Calculated properties

When KLaZr2O6 in Pmm2 is calculated with MACE-MPA-0+D3(BJ) (machine-learned potential), the mean atomic volume is 14.5 Å³/atom.

We ran LDA on CdZn2O3 in P3m1 and found that its bulk modulus K is 140 GPa.

When an ultrathin sheet of Al2SeS (in the unit cell of Ga2SeS) is calculated with PET-MAD-S 1.6 (machine-learned potential), the frequency of the lowest Γ-point optical mode (negative values denote imaginary frequencies) is 74.43 cm^-1.

When Sn3Pb3C4Ge2 in P3m1 is calculated with r2SCAN, the density of electronic states g(E) within roughly 0.4 eV on either side of the Fermi level is 0.202 states/eV per atom.

When Li2TaNbO6 in Pmm2 is calculated with PBE (remark: doubtful), the hole effective mass (harmonic mean over directions) is 1.723 m₀.

When B2 TaRu in Pm-3m is calculated with AM05 (remark: doubtful: the cell is unstable against strain in DFT), the single-crystal elastic constant C11 is 136.9 GPa, the single-crystal elastic constant C12 is 347.5 GPa and the single-crystal elastic constant C44 is 94.51 GPa.

When Rb2AgSbCl6 in Fm-3m (-1.2% biaxial strain parallel to (111)) is calculated with PBEsol, the m_e* is 0.35 m₀.

When an ultrathin sheet of In2SeS (biaxially strained in plane by +3%) is calculated with CHGNet 0.3.0 (machine-learned potential), the elastic strain energy is 5.569 meV/atom and the mean in-plane 2D stress (positive = tensile) is 0.764 N/m.

When Ni2Ge3 in P-3m1 is calculated with PBEsol, the density of electronic states g(E) within roughly 0.2 eV on either side of the Fermi level is 0.510 states/eV per atom, the direction-averaged Drude plasma frequency is 5.687 eV, the basal-plane Drude plasma energy ħω_p is 5.405 eV, the Drude plasma energy ħω_p along the c axis is 6.212 eV, the directionally averaged resistivity–mean free path product is 9.898 10⁻¹⁶ Ω m² and the ab-plane ρ × λ is 10.89 10⁻¹⁶ Ω m².

When ZrTi2Si2Ge in Cmmm (uniaxial [100] strain of +1.5%) is calculated with PBE, the mean atomic volume is 16.4 Å³/atom.

When Sn3S2Se4 in P3m1 (-0.75% uniaxial strain along [1-100]) is calculated with HSE06@PBE, the computed smallest direct gap is 1.648 eV.

We ran TPSS on Mg6SeSTe4 in P3 and found that its m_e* is 0.22 m₀.

When CePd2Ge2 in I4/mmm (at 8 GPa) is calculated with SevenNet-0 (machine-learned potential), the mean atomic volume is 17.9 Å³/atom.

When RbKFeF5 in C2/m is calculated with PBE+U, the mean atomic volume is 16.8 Å³/atom.

When simple cubic elemental antimony is calculated with PBEsol+D3(BJ), the mean Fermi speed is 16.48 10⁵ m/s.

We ran PBEsol on Ba2ZrTiO6 in P4/mmm (uniaxial [110] strain of -1.5%) and found that its mean atomic volume is 13.5 Å³/atom.